Simulation summary

When the etch step (*O)2Si(OH)2 + HF(g) → (*O)SiF(OH)2 + *OH (HF breaking the Si-O back bond, with a neighbouring group of the surface as the proton's relay) on silanol-terminated alpha-quartz SiO₂ (0001) surface, 9.7 OH nm⁻², all geminal (1.44 nm² surface cell) is calculated with RPBE//r2SCAN+rVV10 (remark: r2SCAN+rVV10 missed its lab check on barriers; a higher saddle may lie on the way), the E(TS) − E(adsorbed state) is 2.04 eV, the TS energy relative to separated reactants is 1.75 eV and the reverse barrier is 0.96 eV.